First-principles data

When a Ge atom (in Cl3Ge; bonded to 3 Cl, and to O of the surface) of reacted GeCl4 (split into Cl3Ge (on Al and O) and Cl (on Al)) on clean α-Al2O3(0001) slab (θ = 0.73 nm⁻²) is calculated with HSE06 ΔSCF on r2SCAN+rVV10 geometries (remark: not checked against measurements; a 3p hole stands in for the 3d one; other products may be lower; less sure, as electrons probably drifted into a level that the hole pulls down), the Ge 3d5/2 core-level shift with respect to Ge bound to 4 Cl atoms in gaseous GeCl4 is -1.26 eV.

When a Ge atom (in Cl3Ge; bonded to 3 Cl, and to Ir of the surface) of reacted GeCl4 (split into Cl3Ge (on Ir) and Cl (on Ir)) on clean Ir(111) surface (θ = 0.98 nm⁻²) is calculated with PBEsol ΔSCF on r2SCAN+rVV10 geometries (remark: not checked against measurements; a 3p hole stands in for the 3d one; other products may be lower), the Ge 3d5/2 BE shift from Ge with 4 bonded Cl neighbors in GeCl4 vapor (WF of the adsorbate-free surface added) is -3.18 eV.

We ran PBEsol ΔSCF on r2SCAN+rVV10 geometries on a Ge atom (in Cl2Ge; bonded to 2 Cl, and to Ni of the surface) of reacted GeCl4 (split into Cl3Ge (on Ni and Si) and Cl (on Si)) on bare NiSi (010) substrate (Pnma axes, b < a, c) (θ = 0.89 nm⁻²) (remark: not checked against measurements; the thin slab distorts; the surface is metastable, as it has a lower form; a 3p hole stands in for the 3d one; other products may be lower) and found that its Ge 3d5/2 BE shift from Ge with 4 bonded Cl neighbors in GeCl4 vapor (WF of the adsorbate-free surface added) is -4.11 eV.

We ran r2SCAN ΔSCF on r2SCAN+rVV10 geometries on a Ge atom (bonded to 4 Cl, and to N of the surface) of intact adsorbed GeCl4 on β-Si3N4(0001) with 6.0 NH2 and 6.0 NH per nm² (coverage 0.67 per nm²) (remark: not checked against measurements; a 3p hole stands in for the 3d one; a bond of the surface opens) and found that its Ge 3d5/2 core-level shift with respect to Ge bound to 4 Cl atoms in gaseous GeCl4 is -4.01 eV, its initial-state Ge 3d5/2 chemical shift referenced to Ge bonded to 4 Cl atoms in the free GeCl4 molecule is -2.80 eV and its final-state relaxation contribution to the Ge 3d5/2 chemical shift from germanium bonded to 4 chlorine atoms in the free GeCl4 molecule is -1.21 eV.

When a Ge atom (bonded to 3 Cu of the surface) of reacted GeCl2 (split into Ge (on Cu) and 2 × Cl (on Cu)) on clean Cu(111) surface (θ = 1.14 nm⁻²) is calculated with r2SCAN ΔSCF on r2SCAN+rVV10 geometries (remark: not checked against measurements; a 3p hole stands in for the 3d one; other products may be lower), the Ge 3d5/2 BE shift from Ge with 2 bonded Cl neighbors in GeCl2 vapor (WF of the adsorbate-free surface added) is -5.37 eV, the initial-state Ge 3d5/2 binding energy shift (vs. Ge bound to 2 Cl in gaseous GeCl2, work function of the adsorbate-free surface added) is -1.22 eV and the final-state (FS) term of the Ge 3d5/2 CLS (ref. Ge bound to 2 Cl in GeCl2 gas, adsorbate-free surface WF added) is -4.15 eV.

We ran PBEsol ΔSCF on r2SCAN+rVV10 geometries on a Ge atom (in Cl2Ge; bonded to 2 Cl, and to O and Ru of the surface) of reacted GeCl4 (split into Cl2Ge (on O and Ru) and 2 × Cl (on Ru)) on (2×2)-O_hcp/Ru(0001) at θ_O = 0.25 (θ = 0.99 nm⁻²) (remark: not checked against measurements; a 3p hole stands in for the 3d one; other products may be lower) and found that its Ge 3d5/2 BE shift from Ge with 4 bonded Cl neighbors in GeCl4 vapor (WF of the adsorbate-free surface added) is -3.88 eV.

We ran PBEsol ΔSCF on r2SCAN+rVV10 geometries on a Ge atom (bonded to 2 Cl, and to O of the surface) of intact adsorbed GeCl2 on SiO2(101) (α-cristobalite, single SiOH: 4.9 nm⁻²) (θ = 0.61 nm⁻²) (remark: not checked against measurements; a 3p hole stands in for the 3d one) and found that its Ge 3d5/2 core-level shift with respect to Ge bound to 2 Cl atoms in gaseous GeCl2 is -1.19 eV.

When a Ge atom (in GeH3; bonded to 3 H, and to 2 Ni of the surface) of reacted GeH4 (split into GeH3 (on Ni) and H (on Ni)) on pristine NiAl(110) (θ = 1.08 nm⁻²) is calculated with r2SCAN ΔSCF on r2SCAN+rVV10 geometries (remark: not checked against measurements; a 3p hole stands in for the 3d one; other products may be lower), the Ge 3d5/2 BE shift from Ge with 4 bonded H neighbors in GeH4 vapor (WF of the adsorbate-free surface added) is -2.56 eV, the initial-state Ge 3d5/2 binding energy shift (vs. Ge bound to 4 H in gaseous GeH4, work function of the adsorbate-free surface added) is 0.92 eV and the final-state (FS) term of the Ge 3d5/2 CLS (ref. Ge bound to 4 H in GeH4 gas, adsorbate-free surface WF added) is -3.48 eV.